1. HCOOH* → CHOH* + O* on Rh(111) precovered with 9.9 CO/nm², surface cell area 1.01 nm²: harmonic transition-state theory on optB88-vdW//rev-vdW-DF2 (remark: the same calculation in rev-vdW-DF2 missed its lab check on clean surfaces' barriers; the barrier may be too high, as the path starts above the reactants' lowest state) 200 °C forward rate constant, log10(k/s⁻¹) -9.3, 300 °C forward rate constant, log10(k/s⁻¹) -5.7, 400 °C forward rate constant, log10(k/s⁻¹) -3.1, 300 °C reverse rate constant per site at unit coverages, log10(k/s⁻¹) 4.5, decadic logarithm of the reactive sticking coefficient at 300 °C in the absence of blocking by the layer -14.5